DFT results

a-InGaZnO4 (low density, 5.24 g/cc), Ga atom (bonded to 5 O; 2.37 Å from the defect) at interstitial H (charge -1; as a hydroxyl; nearest metals Ga at 2.4 Å, Zn at 2.5 Å, Ga at 3.1 Å, Ga at 3.6 Å and Zn at 3.6 Å); DFT-r2SCAN (remark: such values missed their lab check; a learned potential made the glass; it may ionize in a larger cell; metals trap two of the electrons, and in HSE06 such forms are almost never as stable as charge +1; includes a lasting rearrangement of the glass; the sign means little, as η is near 1); ⁷¹Ga NMR quadrupolar coupling parameter C_Q 10.5 MHz; η (EFG) 0.90